Simulation summary

compound & symmetry & system & functional & result \\
\hline
Mo2P2O11 & Cm & - & r2SCAN+U & formation energy -2.1 eV/atom \\
Na$_2$NiO$_2$ & Cmc2$_1$, No. 36 & temperature: 300 & hybrid DFT (HSE06) & lattice thermal conductivity in its best direction at 300 K by the Boltzmann equation in HSE06 20.64 W/(m K); mean lattice thermal conductivity with one isotope of each element at 300 K by the Boltzmann equation in HSE06 9.28 W/(m K); share of the heat-carrying phonons' scattering that is by four-phonon collisions at 300 K by the Boltzmann equation in HSE06 16.4 %; free path beyond which half of the heat is carried at 300 K by the Boltzmann equation in HSE06 12.1 nm; lattice thermal conductivity along a at 300 K by the Boltzmann equation in HSE06 20.64 W/(m K); lattice thermal conductivity along b at 300 K by the Boltzmann equation in HSE06 3.83 W/(m K) \\
Au$_2$GaSb & P-6m2, No. 187 & - & DFT (r2SCAN) & volume 21 Å³/atom \\
Ca2Pd3Zn & R-3m & (0001) surface & DFT (r2SCAN) & surface energy 1.1 J/m2 \\
In$_3$S$_4$ & C2/m, No. 12 & - & DFT (r2SCAN) & density 4.70 g/cm³; cohesive energy 3.43 eV/atom \\
Os$_2$O$_3$Br$_4$ & Pmmm, No. 47 & - & vdW-DF-cx & magnetic moment 0.0 μB/atom \\
Sc$_{20}$Zr$_7$N$_{26}$ & Fm-3m, No. 225 & - & DFT (r2SCAN) & width of the hyperbolic range of photon energy 0.00 eV; chroma C* 33; lightness L* 43; redness a* 30; yellowness b* -14; least plasma energy over polarisations 2.86 eV \\
ScS$_2$ & C2/m, No. 12 & - & DFT (r2SCAN) & volume 21 Å³/atom \\
Ba2Ni2Cu & P-3m1 & - & DFT (r2SCAN) & resistivity times mean free path 23.5 10⁻¹⁶ Ω m²; resistivity times mean free path, along the best axis 21.2 10⁻¹⁶ Ω m²; resistivity times mean free path, along the worst axis 30.1 10⁻¹⁶ Ω m²; spin polarisation of the current, negative for the minority spin 0.00 % \\
Tl$_2$NiMnO$_6$ & Ibca, No. 73 & - & r2SCAN+U & volume 12 Å³/atom \\
Ti$_2$VMn$_5$Co$_4$Ge$_4$ & P-42m, No. 111 & - & DFT (r2SCAN) & bulk modulus 164 GPa \\
LiMgP$_7$ & P2$_1$3, No. 198 & - & r2SCAN+rVV10 & volume 19 Å³/atom \\
KHI$_2$ & R-3m, No. 166 & - & r2SCANh & formation energy -0.8 eV/atom \\
Y$_5$SiS$_4$ (110) & I4/m, No. 87 & - & DFT (r2SCAN) & surface energy 0.9 J/m2 \\
YTe$_2$ (112) & P4/nmm, No. 129 & - & r2SCAN+rVV10 & surface energy 0.5 J/m2 \\
K$_2$Ta$_4$O$_{11}$ & R-3c, No. 167 & spin-paired calculation & DFT (r2SCAN) & density 7.71 g/cm³ \\
Ta$_2$MoSi$_6$ & C222, No. 21 & - & DFT (r2SCAN) & volume 14 Å³/atom \\
LiPd$_2$As & Fm-3m, No. 225 & - & DFT (PBEsol) & density 8.86 g/cm³; energy above competing phases 24 meV/atom; states at Fermi level 0.53 per eV per atom \\
Ni$_6$GeSiB & P-6, No. 174 & - & DFT (r2SCAN) & magnetic moment 0.0 μB/atom \\
MoO$_3$ & Pmc2$_1$, No. 26 & - & r2SCAN+U & shear modulus 42 GPa; Young's modulus 88 GPa \\
GeW$_{18}$O$_{38}$ & P3, No. 143 & - & r2SCAN+U & bulk modulus 232 GPa \\
CaSiTeO$_6$ (11-22) & P312, No. 149 & - & DFT (r2SCAN) & surface energy 1.2 J/m2 \\
Cu$_5$HgSn$_2$Te$_4$Se$_4$ & P-42m, No. 111 & - & DFT (r2SCAN) & volume 26 Å³/atom \\
Cu$_7$MgGe$_8$O$_{24}$ & P2/m, No. 10 & - & DFT (PBEsol) & density 4.81 g/cm³; energy above competing phases 79 meV/atom \\